Calculated properties

Within RPBE, Mo migration along the Σ9 (221)[1-10] symmetrical tilt grain boundary in fcc Rh (remark: the same calculation in r2SCAN missed its lab check) is found to have a segregation energy from its most stable site in bulk Rh (negative if bound) of -0.15 eV.